[DD-PBE0 on HSE06 geometries] θ-Al2O3 (C2/m), Mg on Al's site, charge +1, spin 1, on the Al site with 6 O at a mean 1.93 Å, about Cs symmetry, nucleus: O with 2 Al at 1.83 to 1.97 Å and 1 Mg at 2.11 Å, with the most spin, mean of 2 alike: isotropic hyperfine interaction with the oxygen-17 nucleus = -29.2 MHz, ¹⁷O dipolar hyperfine coupling T (A∥ = a_iso + 2T) = -64.8 MHz, nuclear quadrupole coupling constant of ¹⁷O = -14.9 MHz, Voronoi spin population of the atom = 0.864 electrons
[r²SCAN] wurtzite GaN (P63mc), Li–B defect pair (Li_Ga–B_Ga), charge -1, C1 symmetry, local vibrational mode: the 3rd highest of 9, mostly of atoms other than the defect's B and Li, in a phonon gap: proportion of the vibrational mode's kinetic energy carried by an N neighbour 1.96 Å away from the Li of the defect (greater share of 2 such neighbours) = 0.25, fraction of the mode's kinetic energy on one N atom 1.97 Å from the defect Li atom = 0.24, proportion of the vibrational mode's kinetic energy carried by an N neighbour 1.96 Å away from the Li of the defect (lesser share of 2 such neighbours) = 0.19, fractional contribution to the mode kinetic energy from a N atom in the neighbourhood of the defect = 0.07, fraction of the mode's kinetic energy localized on the defect's Li atom = 0.02
[r2SCAN ΔSCF on r2SCAN+rVV10 geometries] α-cristobalite SiO2(101) with 4.9 single silanols per nm², C atom (in C4FeO4; bonded to O and Fe; one of 4 alike) of the adsorbed product of the step Fe(CO)5 → Fe(CO)4* + CO, coverage 0.61 per nm² (remark: not checked against measurements; the product may have lower forms; less sure, as electrons probably drifted into a level that the hole pulls down): core-level C 1s binding-energy shift (relative to C bonded to O and Fe in gaseous Fe(CO)5, a mean over 5 such atoms) = -1.53 eV, final-state (screening) part of the C 1s shift (relative to C bonded to O and Fe in gaseous Fe(CO)5, a mean over 5 such atoms) = -0.84 eV
[rev-vdW-DF2] Ru(0001), with a quarter layer of O in hcp hollows (2×2), band of the antisymmetric Ru-C stretch of CH bonded to two C and Ru (mixed with the skeletal bend at CH bonded to two C and Ru; the higher in wavenumber of 2 such; one mode per cell) at the reacting site after the step RuCp2 → C10H9Ru* + H* (RuCp2 dissociates at a C-H bond of a ring), 1.0 nm² cell (remark: the product may have lower forms): average bond length for the stretching mode = 2.176 Å
[HSE] HfZrO4 (Pc), Sc–La defect pair (Sc_Hf–La_Zr), polar orthorhombic phase, Hf and Zr in alternate (001) planes, charge -1, spin 1/2, about C1 symmetry, nucleus: O with 1 Zr at 2.11 Å, 2 Hf at 2.13 to 2.25 Å and 1 La at 2.46 Å, 4.68 Å from the atom with the most spin (remark: this charge is never the stable one): isotropic hyperfine interaction with the oxygen-17 nucleus = -3.37 MHz, ¹⁷O dipolar hyperfine coupling T (A∥ = a_iso + 2T) = -2.40 MHz, nuclear quadrupole coupling constant of ¹⁷O = -1.57 MHz, ηQ = 0.76, Voronoi spin population of the atom = 0.013 electrons, integrated s spin density inside the atomic PAW sphere = 0.001 electrons
[r²SCAN] ZrN (Fm-3m), under hydrostatic tension (remark: past the first instability in r2SCAN): hydrostatic stress σh (tension positive) at 8% average linear strain = 36.8 GPa, hydrostatic stress σh (tension positive) at 10% average linear strain = 40.4 GPa, hydrostatic stress σh (tension positive) at 12% average linear strain = 42.7 GPa, hydrostatic stress σh (tension positive) at 14% average linear strain = 43.9 GPa, hydrostatic stress σh (tension positive) at 16% average linear strain = 44.3 GPa, hydrostatic stress σh (tension positive) at 18% average linear strain = 44.0 GPa
[DD-PBE0 on HSE06 geometries] wurtzite AlN (P63mc), Hf on Al's site next to S on N's site, charge +1, spin 1/2, about Cs symmetry, nucleus: Hf with 4 N at 2.03 to 2.40 Å and 1 S at 2.41 Å, part of the defect and with the most spin: Voronoi spin population of the atom = 0.506 electrons
[PBEsol + Landauer transport] substitutional W on the Al site at the Σ7(321)[-111] symmetric tilt grain boundary in CsCl-type NiAl, areal solute density 3.26 atoms/nm² (remark: the same calculation in r2SCAN missed its lab check on pure metals' clean boundaries; may not be converged): segregation-induced change in GB specific resistance = 0.51 fΩ m², resistance-area product = 1.22 fΩ m², average reflection probability R = 56.2 %, area-normalized Landauer conductance = 0.4604 ×10¹⁵ S/m²